- SrYZn₂Ga₂ (C2/m, no. 12): BEEF-vdW electronic density of states near the Fermi level (within about 0.4 eV) 0.398 states/eV per atom
- 4Hb-TaS₂, lithium incorporated on the tantalum sublattice (site 2 of 2), substitution level 1/12: HSEsol electronic density of states near the Fermi level (within about 0.4 eV) 0.368 states/eV per atom
- Ba₄Y₄SbAs₃ (Amm2, no. 38): r2SCAN meta-GGA electronic density of states near the Fermi level (within about 0.4 eV) 1.018 states/eV per atom, BaYAs–BaYSb mixing energy (I4/mmm endmembers as reference) 10.50 meV atom⁻¹
- CaY₈ (I4/mmm, no. 139): MS-PBEl electronic density of states near the Fermi level (within about 0.4 eV) 1.690 states/eV per atom
- ScTa₅Nb₁₀C₈ (Pm, no. 6), dopants on nearby sites: HSE06 hybrid DFT electronic density of states near the Fermi level (within about 0.4 eV) 0.297 states/eV per atom
- Cr₃Ge (Pm-3n, no. 223), zinc incorporated on the chromium sublattice, substitution level 1/24: GGA-PBEsol electronic density of states near the Fermi level (within about 0.4 eV) 0.778 states/eV per atom
- NbMoSn₂S₈ (Pmm2, no. 25), neutral molybdenum antisite on the tin site (site 1 of 2), supercell of 24 atoms: rVV10 electronic density of states near the Fermi level (within about 0.4 eV) 0.534 states/eV per atom
- Sc₄AgZn₂In (R-3m, no. 166), tin incorporated on the zinc sublattice, substitution level 1/8: r2SCAN meta-GGA electronic density of states near the Fermi level (within about 0.4 eV) 0.736 states/eV per atom
- Sr₂Zn₄AlGe₃ (P-4m2, no. 115), neutral aluminum antisite on the zinc site (site 1 of 3), supercell of 30 atoms: r2SCAN+SOC electronic density of states near the Fermi level (within about 0.4 eV) 0.202 states/eV per atom
- NiCu2Al2 (R3m), neutral Al vacancy (next to 6 Al and 6 Cu), 35-atom cell: r2SCAN meta-GGA electronic density of states near the Fermi level (within about 0.4 eV) 0.447 states/eV per atom
- Hf2PdSb3 (P-4m2): HSE06 hybrid DFT electronic density of states near the Fermi level (within about 0.4 eV) 0.395 states/eV per atom
- ordered Sr₀.₇₅Ca₀.₂₅Al₂ (P3m1, no. 156), neutral strontium monovacancy (next to 12 Al and 4 Sr), supercell of 36 atoms: DFT-LDA electronic density of states near the Fermi level (within about 0.4 eV) 0.515 states/eV per atom
- AgAl (Fmm2, no. 42), lead incorporated on the silver sublattice (site 2 of 4), substitution level 1/12: r2SCAN+SOC electronic density of states near the Fermi level (within about 0.4 eV) 0.352 states/eV per atom
- tistarite (Ti₂O₃), antimony incorporated on the titanium sublattice, substitution level 1/16: r2SCAN meta-GGA electronic density of states near the Fermi level (within about 0.4 eV) 0.472 states/eV per atom
- ordered Ba₀.₅Sr₀.₅ (P6₃/mmc, no. 194): HSE06 hybrid DFT electronic density of states near the Fermi level (within about 0.4 eV) 1.255 states/eV per atom
- Hf₆GaBi₂ (P-62m, no. 189), neutral hafnium monovacancy (12-fold site), supercell of 27 atoms: rev-vdW-DF2 electronic density of states near the Fermi level (within about 0.4 eV) 0.623 states/eV per atom